Calculated properties

GLLB-SC run on Cd1 Pb5 Te6 (C2/m, #12), uniaxial strain ε = +1% along [100] finished: calculated direct band gap = 1.370 eV
PBE+U run on titanium orthosilicate (F-43m, #216), in the unit cell of HfSiO4 finished: calculated direct band gap = 3.710 eV
GGA-PBE run on Ge2SiN4 (Cc), +1.2% biaxial strain in the (001) plane finished: calculated direct band gap = 2.604 eV
HSE06@PBE run on ZnSiN2 (R3m), at 3 GPa finished: calculated direct band gap = 2.274 eV
HSE06@PBE run on diarsenic pentoxide (Fdd2, #43), biaxially strained by +2.4% in the (100) plane finished: calculated direct band gap = 4.026 eV
GGA-PBE run on Cs2 P2 Si1 (Ibam, #72), uniaxial strain ε = -0.5% along [010] finished: calculated direct band gap = 1.659 eV
GW (G0W0@PBE) run on C4 Si3 Ti1 (P3m1, #156), uniaxial strain ε = -4.5% along [11-20] finished: calculated direct band gap = 1.581 eV
GLLB-SC run on Cd1 O4 Sn3 (C2/m, #12) finished: calculated direct band gap = 1.260 eV
HSE06@PBE run on CuPt-ordered GaAlAs2 (R3m), +3% uniaxial strain along [1-100] finished: calculated direct band gap = 1.047 eV
GLLB-SC run on S1 Se1 Zn2 (R3m, #160), uniaxial strain ε = -0.8% along [0001] finished: calculated direct band gap = 2.742 eV
rev-vdW-DF2 run on Cl1 Ga2 P1 (P-6m2, #187) finished: calculated direct band gap = 0.870 eV
r2SCAN0 run on O6 Pb2 Sn1 Ti1 (P4mm, #99) finished: calculated direct band gap = 4.281 eV
HSE run on CsCu3S2 (P-3m1), -1.5% uniaxial strain along [1-100] finished: calculated direct band gap = 2.663 eV
r²SCAN run on Mg5 O6 Zn1 (Cmmm, #65), 7.5 GPa finished: calculated direct band gap = 5.077 eV
HSE run on manganese metatitanate-I, biaxially strained by -3% in the (0001) plane finished: calculated direct band gap = 2.935 eV, max. atomic spin moment ms = 4.460 μ_B [expt.: unstrained MnTiO3 (I, R-3): ordered moment 4.55 μB (for Mn, neutron diffraction)]
r²SCAN run on Ba1 Cs1 I3 (Pnma, #62), uniaxial strain ε = -0.75% along [001] finished: calculated direct band gap = 4.182 eV